Simulation summary

the gas-phase dissociative electron attachment e⁻ + OsOF2 → OsF2 + O⁻ by ωB97M-V//ωB97X-D3(BJ) (remark: not checked against measurements) -> thermochemical threshold E_th(0 K) 3.97 eV
reaction Nb(SiH3)Cl4(g) + e⁻ → NbCl4⁻(g) + SiH3(g) by r2SCAN-D4//ωB97X-D3(BJ) (remark: not checked against measurements) -> thermochemical threshold E_th(0 K) -1.05 eV
gas-phase dissociative electron attachment e⁻ + Ru(MeCp)2 → Ru(MeCp)⁻ + MeCp by ωB97M-V//ωB97X-D3(BJ) (remark: not checked against measurements; a ground state's spin is unsure) -> thermochemical threshold E_th(0 K) 5.50 eV
gas-phase dissociative ionization e⁻ + MeCH=NH → HCNH⁺ + CH3 + 2 e⁻, parent molecule: ethanimine by ωB97M-V//ωB97X-D3(BJ) -> thermochemical threshold E_th(0 K) 10.88 eV
dissociative attachment of a free electron to VO(OH)3 (gas phase, products V(OH)3⁻ and O) by r2SCAN-D4//ωB97X-D3(BJ) (remark: not checked against measurements) -> thermochemical threshold E_th(0 K) 5.97 eV
the gas-phase dissociative electron attachment e⁻ + TiCpMe3 → TiCpMe2 + CH3⁻ by ωB97M-V//ωB97X-D3(BJ) (remark: not checked against measurements) -> thermochemical threshold E_th(0 K) 2.23 eV
the gas-phase ion-pair formation e⁻ + InH2(OMe) → InH(OMe)⁺ + H⁻ + e⁻ by B2GP-PLYP-D3(BJ)//ωB97X-D3(BJ) (remark: not checked against measurements) -> thermochemical threshold E_th(0 K) 9.28 eV
gas-phase dissociative ionization e⁻ + SiI(OMe)3 → Si(OMe)3⁺ + I + 2 e⁻ by PBE0-D3(BJ)//ωB97X-D3(BJ) (remark: not checked against measurements) -> thermochemical threshold E_th(0 K) 9.74 eV
the gas-phase dissociative electron attachment e⁻ + PtBr(CO) → Pt(CO)⁻ + Br by CCSD(T)//ωB97X-D3(BJ) (remark: not checked against measurements) -> thermochemical threshold E_th(0 K) 1.29 eV
gas-phase dissociative ionization e⁻ + ZnCl(NMe2) → Zn(NMe2) + Cl⁺ + 2 e⁻ by CCSD(T)//ωB97X-D3(BJ) (remark: not checked against measurements) -> thermochemical threshold E_th(0 K) 17.57 eV
gas-phase dissociative electron attachment e⁻ + Ti(NH2)3(NMe2) → Ti(NH2)3 + NMe2⁻ by B2GP-PLYP-D3(BJ)//ωB97X-D3(BJ) (remark: not checked against measurements) -> thermochemical threshold E_th(0 K) 2.92 eV
the gas-phase dissociative electron attachment e⁻ + InH2I → InH2 + I⁻ by PBE0-D3(BJ)//ωB97X-D3(BJ) (remark: not checked against measurements) -> thermochemical threshold E_th(0 K) 0.09 eV
gas-phase dissociative electron attachment e⁻ + IrMe3 → IrMe2⁻ + CH3 by PBE0-D3(BJ)//ωB97X-D3(BJ) (remark: not checked against measurements; a ground state's spin is unsure) -> thermochemical threshold E_th(0 K) 1.74 eV
gas-phase electron-impact dissociative ionization PbH3 + e⁻ → PbH2⁺ (weakly bound complex) + H + 2e⁻ by PBE0-D3(BJ)//ωB97X-D3(BJ) (remark: not checked against measurements) -> thermochemical threshold E_th(0 K) 8.10 eV
EI fragmentation As(SiH3)2 + e⁻ → [SiH3]⁺ + As(SiH3) + 2e⁻ (gas phase) by r2SCAN-D4//ωB97X-D3(BJ) (remark: not checked against measurements) -> thermochemical threshold E_th(0 K) 10.93 eV
gas-phase ion-pair formation e⁻ + C6H5I → Ph⁺ + I⁻ + e⁻, parent molecule: iodobenzene by PBE0-D3(BJ)//ωB97X-D3(BJ) (remark: not checked against measurements) -> thermochemical threshold E_th(0 K) 8.13 eV
gas-phase dissociative ionization e⁻ + MoCp(CO)2(NO) → Mo(CO)2(NO)⁺ + Cp + 2 e⁻ by PBE0-D3(BJ)//ωB97X-D3(BJ) (remark: not checked against measurements) -> thermochemical threshold E_th(0 K) 11.73 eV
gas-phase dissociative electron attachment e⁻ + Al(EtCp) → Al + EtCp⁻ by r2SCAN-D4//ωB97X-D3(BJ) (remark: not checked against measurements) -> thermochemical threshold E_th(0 K) 2.23 eV
gas-phase dissociative ionization e⁻ + Cu(nacnac)(PH3) → Cu(PH3)⁺ + nacnac + 2 e⁻, nacnac: N,N'-dimethyl-2,4-pentanediiminato by ωB97M-V//ωB97X-D3(BJ) (remark: not checked against measurements) -> thermochemical threshold E_th(0 K) 9.85 eV
polar dissociation of an isolated Ta(SH)4 molecule to Ta(SH)3⁺ and SH⁻ by electron impact by PBE0-D3(BJ)//ωB97X-D3(BJ) (remark: not checked against measurements) -> thermochemical threshold E_th(0 K) 8.62 eV
electron-induced heterolytic cleavage SeHBr → SeH⁺ + Br⁻ in the gas phase by B2GP-PLYP-D3(BJ)//ωB97X-D3(BJ) (remark: not checked against measurements) -> thermochemical threshold E_th(0 K) 8.51 eV
polar dissociation of an isolated InF(NH2)2 molecule to InF(NH2)⁺ and NH2⁻ by electron impact by r2SCAN-D4//ωB97X-D3(BJ) (remark: not checked against measurements) -> thermochemical threshold E_th(0 K) 10.01 eV
gas-phase dissociative electron attachment e⁻ + GeMe(OMe)2 → Ge(OMe)2⁻ + CH3 by B2GP-PLYP-D3(BJ)//ωB97X-D3(BJ) (remark: not checked against measurements) -> thermochemical threshold E_th(0 K) 0.75 eV
the gas-phase dissociative electron attachment e⁻ + Ir(O)H → IrO + H⁻ by PBE0-D3(BJ)//ωB97X-D3(BJ) (remark: not checked against measurements; a ground state's spin is unsure) -> thermochemical threshold E_th(0 K) 2.42 eV
the gas-phase ion-pair formation e⁻ + GaMe2(CH2tBu) → GaMe(CH2tBu)⁺ + CH3⁻ + e⁻ by ωB97M-V//ωB97X-D3(BJ) (remark: not checked against measurements) -> thermochemical threshold E_th(0 K) 8.75 eV
dissociative electron attachment to gas-phase Al(O)H yielding H⁻ and AlO by B2GP-PLYP-D3(BJ)//ωB97X-D3(BJ) (remark: not checked against measurements) -> thermochemical threshold E_th(0 K) 2.70 eV
appearance of O⁺ from gaseous SO3 under electron impact (co-products: SO2 + 2 e⁻) by B2GP-PLYP-D3(BJ)//ωB97X-D3(BJ) (remark: not checked against measurements) -> thermochemical threshold E_th(0 K) 17.02 eV
gas-phase dissociative electron attachment e⁻ + In(tBu)2 → In(tBu)⁻ + tBu by B2GP-PLYP-D3(BJ)//ωB97X-D3(BJ) (remark: not checked against measurements) -> thermochemical threshold E_th(0 K) 0.42 eV
gas-phase dissociative ionization e⁻ + ZrCp(NH2)3 → Zr(NH2)3 + Cp⁺ + 2 e⁻ by PBE0-D3(BJ)//ωB97X-D3(BJ) (remark: not checked against measurements) -> thermochemical threshold E_th(0 K) 12.23 eV
the gas-phase dissociative ionization e⁻ + Ge(CF3) → Ge + CF3⁺ + 2 e⁻ by ωB97M-V//ωB97X-D3(BJ) (remark: not checked against measurements; an atom's spin-orbit lowering may be too small) -> thermochemical threshold E_th(0 K) 11.54 eV
the gas-phase dissociative ionization e⁻ + GeCl3(NHMe) → GeCl3 + NHMe⁺ (rearranged) + 2 e⁻ by B2GP-PLYP-D3(BJ)//ωB97X-D3(BJ) (remark: not checked against measurements) -> thermochemical threshold E_th(0 K) 9.31 eV
the gas-phase dissociative ionization e⁻ + SiCl2(thf) → SiCl2 + THF⁺ + 2 e⁻, thf: tetrahydrofuran by PBE0-D3(BJ)//ωB97X-D3(BJ) (remark: not checked against measurements) -> thermochemical threshold E_th(0 K) 9.87 eV